Calculated properties

| compound | space group | functional | calculated band gap E<sub>g</sub> [eV] |
|---|---|---|---|
| NbCoGe | No. 216 | PBE0 | 2.33 |